formula, space group, case, measured, theory, remark, electron affinity [eV]
(112̄0) trigonal CdMnTe₂ surface, P3m1, 4.5 Å thick, -, HSE06, not the ground state, 3.14
Ta2O5, Pmmn, "(010) surface, 19.5 Å film", Ta2O5 (phase not stated): electron affinity 3.3 eV, HSE06@PBE, -, 3.97